Calculated properties

MnFe2Co9 intermetallic [P4/mmm]
functional: MACE-MPA-0 (machine-learned potential)
remark: without LO-TO splitting
ω_max(Γ): 218 cm-1

tantalum niobium silicide (Ta2NbSi6) [C222], shear strain of +4.5% between the [100] and [001] directions
functional: WC
DOS near E_F (about ±0.2 eV): 0.376 states/eV per atom

MgZnGe2O4 [Pm], Pm order with 42% unlike pairs
functional: DFT-PBE
computed band-gap energy: 2.41 eV

lithium bismuth selenide (Li3BiSe3) [R3c]
functional: PET-MAD-S 1.6+D3(BJ) (machine-learned potential)
lowest Γ-point phonon frequency excluding acoustic modes (imaginary reported as negative): 49.36 cm-1

TaRuCoAl intermetallic [P4mm], (001) in-plane biaxial strain of -0.75%
functional: PET-OMAD-S (machine-learned potential)
volume: 13.5 Å^3/atom

zirconium tin sulfide (ZrSn3S8) [R-3m]
functional: DFT-r2SCAN
elastic tensor component C13: 19.32 GPa
elastic tensor component C33: 86.81 GPa
elastic tensor component C44: 23.49 GPa
Poisson's ratio (Voigt–Reuss–Hill average): 0.240
longitudinal wave velocity of the polycrystalline aggregate: 4.402 km/s
shear sound speed (polycrystalline): 2.576 km/s

rock-salt ZrN [Fm-3m]
functional: DFT-PBE
remark: doubtful; without LO-TO splitting
ω_max(Γ): 477 cm-1

Mo2S3Se, two-dimensional crystal, ε_xx = +1.5%, other strain components zero, x ∥ shortest lattice vector
functional: DFT-PBEsol
strain-induced change in total energy: 2.394 meV per atom
uniaxial stress (tension positive): 1.908 N/m

hafnium zirconium tin oxide (HfZr2SnO8) [Amm2], (010) in-plane biaxial strain of +1%
functional: DFT-PBE
strain-induced change in total energy: 1.252 meV per atom
average in-plane normal stress (+ tensile, − compressive): 1.946 GPa

In2NI [P-6m2]
functional: rVV10
volume: 29.0 Å^3/atom

ruthenium nickel silicide (RuNiSi2) [P2_1], ε_[010] = -2%, uniaxial
functional: DFT-PBEsol
volume: 11.9 Å^3/atom

strontium zirconium titanium oxide (Sr2ZrTiO6) [Fm-3m]
functional: TPSS
volume: 13.2 Å^3/atom

lead cadmium fluoride (PbCd2F6) [I4/mmm], (001) in-plane biaxial strain of -1.5%
functional: DFT-PBE
(001) out-of-plane strain: 1.164 %

Mo3ReS6Se2 [P3m1]
functional: GFN1-xTB (tight binding)
remark: doubtful: it relaxed to a cell whose proportions differ from the given one's by over 8%
DOS near E_F (about ±0.4 eV): 0.248 states/eV per atom

barium strontium titanium oxide (BaSrTi2O6) [Cm]
functional: GW (G0W0 from PBE)
computed band-gap energy: 3.55 eV
lab value: Ba0.5Sr0.5TiO3 (alloy, Pm-3m): optical gap = 3.2 eV (film, spin-coated at 8000 rpm on Si, annealed at 850 C, Tauc plot from reflectance)

cubic Laves phase CaRh2, pressure: 5 GPa
functional: DFT-PBE
lowest Γ-point phonon frequency excluding acoustic modes (imaginary reported as negative): 91.20 cm-1